Pd₅Hg₂Pb (P4/mmm) by r²SCAN -> transport spin polarization (negative if minority spins dominate) 0.0 %, smallest principal plasma frequency 1.91 eV, maximum plasma frequency over all directions 2.52 eV, ρλ product 41.6 10⁻¹⁶ Ω m², best-axis ρλ product 35.2 10⁻¹⁶ Ω m², ρ_0λ along the worst transport axis 65.5 10⁻¹⁶ Ω m²
PrPdIn (P6̄2m) by r2SCAN+rVV10 -> transport spin polarization (negative if minority spins dominate) 0.0 %, root-mean-square band velocity at E_F 3.31 10⁵ m/s, smallest principal plasma frequency 2.99 eV, ρλ product 16.7 10⁻¹⁶ Ω m², best-axis ρλ product 10.5 10⁻¹⁶ Ω m², ρ_0λ along the worst transport axis 23.8 10⁻¹⁶ Ω m²